Simulation summary

Within PET-MAD-S 1.6 (machine-learned potential), Ta₅MoN₆ (P-6m2) ((0001) plane strained biaxially by +2.4%) is found to have an energy relative to the unstrained structure of 23.67 meV atom⁻¹ and an average in-plane normal stress (+ tensile, − compressive) of 14.40 GPa. Within PBE, Li₂AgAu (Fm-3m) is found to have a density of states within about 0.2 eV of the Fermi energy of 0.265 states/eV per atom, a mean carrier speed at the Fermi energy of 9.672 10⁵ m/s, a G_VRH of 15.15 GPa, a VRH-averaged elastic modulus E of 41.33 GPa, a C11 of 55.45 GPa and a C12 of 48.00 GPa. BiInO₂Te (I4mm) was studied in HSE06, where its calculated band-gap energy equals 0.00 eV. Within PBE, AgLiTa₂O₆ (Cmmm) is found to have a harmonic average of the effective mass of holes over crystal directions of 0.905 m₀, a G_VRH of 93.57 GPa, a VRH-averaged elastic modulus E of 234.3 GPa, a VRH Poisson's ratio of 0.252 and a longitudinal wave velocity of the polycrystalline aggregate of 6.000 km/s. Within PBE, GeSiS₄ (I-4) ((001) plane strained biaxially by +1%) is found to have a calculated smallest direct gap of 2.629 eV. CaMgNF (I-4m2) was studied in PBE+rVV10L, where its harmonic average of the effective mass of holes over crystal directions equals 0.898 m₀. Within LDA, Pb₂BiTaO₆ (R-3) (remark: doubtful) is found to have a harmonic average of the effective mass of holes over crystal directions of 0.495 m₀. Sr₂MnWO₆ (Fm-3m) (cell parameters taken from Sr₂CuWO₆) was studied in LDA (remark: doubtful: the cell isn't fully relaxed), where its calculated band-gap energy equals 0.00 eV. Within PBEsol, Ag₂PdSn (Pm) is found to have a density of states within about 0.2 eV of the Fermi energy of 0.398 states/eV per atom. NaYAsBr (R3m) (2 GPa) was studied in LDA, where its unit-cell parameter a equals 4.074 Å, its c-axis lattice parameter equals 20.00 Å, its ρ equals 4.620 g/cc, its average nearest-neighbor distance equals 2.811 Å, its d_min(Na–first shell) equals 2.829 Å and its longest center-to-vertex distance in the Na coordination polyhedron equals 3.017 Å. Hf6NbC4N3 (R3m) (-1% biaxial strain in the (11-20) plane) was studied in PBEsol, where its cell volume per atom equals 11.6 Å³ per atom. Within PBE+D3(BJ), Al₂TeSe (R3m) is found to have a C13 of 10.84 GPa, a C33 of 33.54 GPa, a C44 of 9.15 GPa and a VRH Poisson's ratio of 0.249. SiGe (C2/m) (+1.5% biaxial strain in the (100) plane, other dimensions held) was studied in PBE0@PBE, where its calculated smallest direct gap equals 1.541 eV. Sr₃Ga₂CrO₈ (P2₁) was studied in r²SCAN, where its magnetic moment per atom equals 0.00 μB/atom. A sheet of Mo₂S₃Te (in-plane εxx = εyy = -1.5%) was studied in r²SCAN, where its EA equals 3.87 eV. Within rev-vdW-DF2, La2GeCl2 (R-3m) is found to have a K0 of 27 GPa. Within PBEsol, MgZnO₂ (P4mm) (uniaxial strain ∥ [001]: +1.5%, transverse dimensions constant) is found to have an energy relative to the unstrained structure of 1.564 meV atom⁻¹ and a uniaxial tensile stress (negative in compression) of 3.791 GPa. When Al (Fm-3m) is measured, the shear modulus is 25 GPa and the Young's modulus is 70.6 GPa. hcp aluminum (P6₃/mmc) was studied in PBE, where its density of states within about 0.2 eV of the Fermi energy equals 0.423 states/eV per atom, its mean carrier speed at the Fermi energy equals 14.62 10⁵ m/s, its G_VRH equals 20.49 GPa, its VRH-averaged elastic modulus E equals 56.50 GPa, its C11 equals 128.8 GPa and its C12 equals 62.15 GPa. ScCu₂GaO₄ (P-3m1) was studied in GW (G0W0@PBE), where its calculated band-gap energy equals 2.21 eV. Within PBEsol, Cd2ZnS2Se (Imm2) (-2.4% uniaxial strain along [010]) is found to have a cell volume per atom of 23.7 Å³ per atom. lead titanate (R3m) (under uniaxial strain of -1% in the [0001] direction) was studied in LDA, where its calculated band-gap energy equals 1.98 eV. Within LDA, Zn₂GeSiN₄ (Pc) (under uniaxial strain of -1.5% in the [001] direction) is found to have a harmonic average of the effective mass of holes over crystal directions of 1.083 m₀. layered lithium cobalt oxide was studied in GW (G0W0@PBE), where its calculated smallest direct gap equals 2.073 eV. Within PBE, cubic strontium titanate (Pm-3m) (under uniaxial strain of +1% in the [001] direction) (remark: doubtful) is found to have a harmonic average of the effective mass of holes over crystal directions of 1.207 m₀.